PtAgCuAl [Pmmm], (001) in-plane biaxial strain of +1%; GGA-PBEsol; electronic DOS in a window of about ±0.2 eV centered on the Fermi energy: 0.378 states/eV per atom; ⟨v_F⟩: 6.821 10⁵ m/s; energy relative to the unstrained structure: 1.666 meV per atom
GaBN2 [Aem2]; r²SCAN+rVV10; effective mass of electrons: 0.51 mₑ
Li4SnSiP4 [Amm2], P = 3 GPa; SCAN; electronic DOS in a window of about ±0.2 eV centered on the Fermi energy: 0.177 states/eV per atom
GaAl3Sb4 [Pmm2]; r²SCAN; calculated energy gap: 0.0 eV